When Ge_Al-Cl_O in α-Al2O3 [R-3c] (defect charge -1, electron spin 1/2, point symmetry ~C1) is calculated with HSE, the net spin on all the Al atoms is 0.09 electrons, the net spin on all the Cl atoms is 0.06 electrons, the net spin on all the Ge atoms is 0.54 electrons and the net spin on all the O atoms is 0.31 electrons.
We ran r²SCAN on HSE06 geometries on N_O-Al_Hf in HfZrO4 [Pc] (polar orthorhombic phase, alternating Hf/Zr (001) layers, charge state +1, S = 1/2, O site coordinated by 2 Hf and 1 Zr (average distance 2.11 Å), approximately C1 symmetry) and found that its net spin on all the Al atoms is -0.01 electrons, its net spin on all the Hf atoms is 0.01 electrons, its net spin on all the N atoms is 0.80 electrons, its net spin on all the O atoms is 0.20 electrons and its net spin on all the Zr atoms is 0.00 electrons.
When Al on Si's site next to Si on Hf's site in HfSiO4 [I41/amd] (charge -2, spin 1/2, about C1 symmetry) is calculated with HSE, the net spin on all the Al atoms is 0.00 electrons, the net spin on all the Hf atoms is 0.01 electrons, the net spin on all the O atoms is 0.35 electrons and the net spin on all the Si atoms is 0.64 electrons.
When Mo on Al's site in wurtzite AlN [P63mc] (charge -1, spin 2, about C1 symmetry) is calculated with DD-PBE0 on HSE06 geometries, the net spin on all the Al atoms is 0.43 electrons, the net spin on all the Mo atoms is 2.86 electrons and the net spin on all the N atoms is 0.71 electrons.